DFT results

SrPbHf2O6 [Imm2] by DFT-PBEsol => V/N 13.6 Å³ per atom
Na₂SnGeCl₆ [R3, No. 146], uniaxial strain ∥ [1-100]: -1% by DFT-r2SCAN => V/N 30.2 Å³ per atom
α-Bi₂O₃ [P2₁/c, No. 14], (001)-plane biaxial strain: +1.6% by DFT-r2SCAN (remark: without LO-TO splitting) => highest-frequency Γ mode without LO–TO splitting 547 cm^-1
KGa₂F₇ [Cmmm, No. 65] by PET-MAD-S 1.6 (machine-learned potential) (remark: doubtful: the cell is unstable against strain in DFT) => modulus of rigidity (Hill average) 34.38 GPa, Young's modulus (Voigt–Reuss–Hill average) 92.47 GPa, isotropic Poisson ratio (VRH) 0.345, speed of sound (longitudinal, polycrystalline) 5.831 km s⁻¹, polycrystalline transverse sound velocity 2.837 km s⁻¹, Debye temperature derived from elastic moduli 413.2 K
ZrVN₂ [Pmma, No. 51] by SevenNet-0 (machine-learned potential) => modulus of rigidity (Hill average) 87.64 GPa, Young's modulus (Voigt–Reuss–Hill average) 241.2 GPa, isotropic Poisson ratio (VRH) 0.376, speed of sound (longitudinal, polycrystalline) 8.184 km s⁻¹, polycrystalline transverse sound velocity 3.650 km s⁻¹, Debye temperature derived from elastic moduli 555.7 K
Na₃LuBrCl₅ [P1, No. 1] by DFT-HSE06 => calculated E_gap 6.18 eV
LiTaRuSn [F-43m] by DFT-r2SCAN => electron effective mass m* 0.44 mₑ
Sc₂YAl₂N₅ [R3m, No. 160], (0001)-plane biaxial strain: -1.5% by DFT-HSE06 => relative change in the (0001) interplanar spacing 0.544 %